HSE06@PBE predicts that Ga5AlP6 in P3m1 has a theoretical smallest direct gap of 2.422 eV.
DFT-PBE predicts that Li5PO in F-43m has a hole mass (harmonic mean over directions) of 0.307 m_e.